According to harmonic transition-state theory on rev-vdW-DF2, the reaction Ru(CH2CHCH2)2(cod)* → Ru(CH2CHCH2)(CH2CCH2)(cod)* + H* on Ru(0001) precovered with 7.5 O per nm² (1.59 nm² cell, cod: 1,5-cyclooctadiene) (remark: this method missed its lab check on clean surfaces' barriers; any barrier to entering the layer is left out; may be too fast, as any rise to the separated fragments isn't counted) has a log10(reaction probability per collision from the gas) at 300 °C, site blocking by the layer ignored of -0.1.